- ZnRuP<sub>2</sub> (R3m): PBEsol a-axis length 3.722 Å, cell parameter along the c axis 18.42 Å, theoretical density 5.149 g/cm^3, average nearest-neighbour interatomic distance 2.260 Å, shortest Zn–X distance (X in the first shell) 2.316 Å, distance from Zn to its farthest first-shell neighbor 2.396 Å
- TiTaSi<sub>4</sub> (Amm2), +1.5% equibiaxial strain in (001), other strain components zero: PBEsol electronic density of states near the Fermi level (within about 0.2 eV) 0.449 states/eV per atom, energy relative to the unstrained structure 7.775 meV/atom, mean in-plane stress σ<sub>∥</sub> (positive = tensile) 5.725 GPa
- SnSi5 (P3m1): PBEsol (remark: without LO-TO splitting) highest-frequency Γ mode without LO–TO splitting 481 cm⁻¹
- Ta<sub>3</sub>Mo<sub>3</sub>N<sub>4</sub> (P4mm), under uniaxial strain of -0.5% in the [110] direction: SevenNet-0 (machine-learned potential) average volume per atom 11.7 Å³ per atom